{"formula": "Zr6MoWN12", "sg": "Cm", "case": "under uniaxial strain of +0.5% in the [010] direction", "xc": "GGA-PBEsol", "strain-induced change in total energy [meV per atom]": 0.278, "axial stress under uniaxial loading (tensile positive) [GPa]": 1.624}
{"formula": "ScNiCr2O6", "sg": "R3", "case": "under uniaxial strain of -3.6% in the [11-20] direction", "xc": "MACE-MPA-0 (machine-learned potential)", "strain-induced change in total energy [meV per atom]": 9.443, "axial stress under uniaxial loading (tensile positive) [GPa]": -7.926}
{"formula": "ZrTiTa12W2", "sg": "Fm-3", "case": "+3% uniaxial strain along [110]", "xc": "EAM (force field)", "strain-induced change in total energy [meV per atom]": 6.430, "axial stress under uniaxial loading (tensile positive) [GPa]": 3.834}
{"formula": "BaAgGa3", "sg": "I4mm", "case": "+3.38% shear strain between [001] and [100]", "xc": "PET-OMat-S (machine-learned potential)", "strain-induced change in total energy [meV per atom]": 2.432, "shearing stress (τ) [GPa]": 0.946}
{"formula": "Cd2Al2SiGeO8F2", "sg": "C2", "case": "uniaxial [010] strain of -2.4%, laterally clamped", "xc": "r²SCAN", "strain-induced change in total energy [meV per atom]": 6.514, "axial stress under uniaxial loading (tensile positive) [GPa]": -8.114}
{"formula": "MgCdZn4O6", "sg": "P3", "case": "+1.5% biaxial strain in the (0001) plane", "xc": "r²SCAN", "strain-induced change in total energy [meV per atom]": 3.042, "average in-plane normal stress (+ tensile, − compressive) [GPa]": 2.916}
{"formula": "Ga4Al4TeSe7", "sg": "P3m1", "case": "+1.5% biaxial strain in the (0001) plane, other dimensions held", "xc": "PET-MAD-S 1.6+D3(BJ) (machine-learned potential)", "strain-induced change in total energy [meV per atom]": 4.187, "average in-plane normal stress (+ tensile, − compressive) [GPa]": 1.713}
{"formula": "La8As4Sb3P", "sg": "I4/mmm", "case": "uniaxial [001] strain of +4.5%, laterally clamped", "xc": "PET-OMat-S+D3(BJ) (machine-learned potential)", "strain-induced change in total energy [meV per atom]": 24.94, "axial stress under uniaxial loading (tensile positive) [GPa]": 5.368}
{"formula": "CaO", "case": "under biaxial strain of -3.6% in the (110) plane, other dimensions fixed", "xc": "MACE-MPA-0 (machine-learned potential)", "strain-induced change in total energy [meV per atom]": 32.72, "average in-plane normal stress (+ tensile, − compressive) [GPa]": -11.27}
{"formula": "Ge6SnTe8", "sg": "R-3", "case": "+2.25% shear strain between [11-20] and [0001]", "xc": "rev-vdW-DF2", "strain-induced change in total energy [meV per atom]": 0.245, "shearing stress (τ) [GPa]": 0.120}
{"formula": "Ga2AlBP3Sb", "sg": "P3m1", "case": "-0.75% biaxial strain in the (0001) plane", "xc": "PET-MAD-S 1.6 (machine-learned potential)", "strain-induced change in total energy [meV per atom]": 1.077, "average in-plane normal stress (+ tensile, − compressive) [GPa]": -1.168}
{"formula": "Ti8C2N3", "sg": "C2/m", "case": "under biaxial strain of +1.5% in the (001) plane, other dimensions fixed", "xc": "GFN1-xTB (tight binding)", "strain-induced change in total energy [meV per atom]": 8.251, "average in-plane normal stress (+ tensile, − compressive) [GPa]": 6.649}
{"formula": "Cd2Zn3S2Te3", "sg": "R3m", "case": "under biaxial strain of +2% in the (0001) plane, other dimensions fixed", "xc": "Stillinger-Weber (force field)", "strain-induced change in total energy [meV per atom]": 9.217, "average in-plane normal stress (+ tensile, − compressive) [GPa]": 2.587}
{"formula": "Ru2TaVO8", "sg": "Imm2", "case": "+1.2% (010) biaxial strain", "xc": "PET-MAD-S 1.6 (machine-learned potential)", "strain-induced change in total energy [meV per atom]": 5.346, "average in-plane normal stress (+ tensile, − compressive) [GPa]": 6.350}
{"formula": "PdPtB", "sg": "P2/m", "case": "+0.75% (001) biaxial strain", "xc": "PET-OMat-S (machine-learned potential)", "strain-induced change in total energy [meV per atom]": 0.737, "average in-plane normal stress (+ tensile, − compressive) [GPa]": 1.140}
{"formula": "TiCo4Pt", "sg": "F-43m", "case": "-1% biaxial strain in the (111) plane", "xc": "SevenNet-l3i5 (machine-learned potential)", "strain-induced change in total energy [meV per atom]": -2.481, "average in-plane normal stress (+ tensile, − compressive) [GPa]": -1.989}
{"formula": "VO2", "sg": "Cmcm", "case": "+1.5% biaxial strain in the (001) plane", "xc": "PET-OMat-S (machine-learned potential)", "strain-induced change in total energy [meV per atom]": 3.491, "average in-plane normal stress (+ tensile, − compressive) [GPa]": 2.983}
{"formula": "LaZn2", "sg": "Imma", "case": "-1.5% biaxial strain in the (010) plane", "xc": "PET-MAD-S 1.6 (machine-learned potential)", "strain-induced change in total energy [meV per atom]": 2.369, "average in-plane normal stress (+ tensile, − compressive) [GPa]": -1.153}
{"formula": "Bi2TeI", "sg": "R-3m", "case": "-2.4% (0001) biaxial strain", "xc": "SevenNet-l3i5+D3(BJ) (machine-learned potential)", "strain-induced change in total energy [meV per atom]": 5.212, "average in-plane normal stress (+ tensile, − compressive) [GPa]": -0.965}
{"formula": "HfZrMo4O16", "sg": "C2", "case": "-1% biaxial strain in the (001) plane", "xc": "PET-OMAD-S (machine-learned potential)", "strain-induced change in total energy [meV per atom]": 1.486, "average in-plane normal stress (+ tensile, − compressive) [GPa]": -1.929}
{"formula": "B2NSb", "case": "nanosheet, in-plane strain: +1.5%, biaxial", "xc": "GGA-PBEsol", "strain-induced change in total energy [meV per atom]": 4.600, "mean in-plane 2D stress (positive = tensile) [N/m]": 1.495}
{"formula": "HfNiGa", "sg": "P-62m", "case": "under uniaxial strain of +1% in the [0001] direction", "xc": "MACE-MPA-0 (machine-learned potential)", "strain-induced change in total energy [meV per atom]": 0.308, "axial stress under uniaxial loading (tensile positive) [GPa]": 0.628}
{"formula": "LiNbFeSn", "sg": "F-43m", "case": "+0.5% (001) biaxial strain", "xc": "optB86b-vdW", "strain-induced change in total energy [meV per atom]": 0.576, "average in-plane normal stress (+ tensile, − compressive) [GPa]": 1.287}
{"formula": "In3B2SbAs4", "sg": "Imm2", "case": "under uniaxial strain of -1.2% in the [100] direction", "xc": "PET-OMAD-S (machine-learned potential)", "strain-induced change in total energy [meV per atom]": 0.785, "axial stress under uniaxial loading (tensile positive) [GPa]": -0.917}